formula & system & theory & Hf–Si separation [Å] & shortest distance from the central hafnium atom to a ligand nitrogen atom [Å] & longest Hf(center)–N(ligand) distance [Å] & smallest N–Hf–N valence angle [degrees] & largest N–Hf–N bond angle [degrees] & narrowest N–Hf–Si angle [degrees] \\
\hline
gaseous Hf(SiCl3)(NMe2)3⁻ & doublet, anion of: tris(dimethylamido)(trichlorosilyl)hafnium & ωB97X-D3(BJ) & 2.637 & 2.054 & 2.082 & 106 & 111 & 104 \\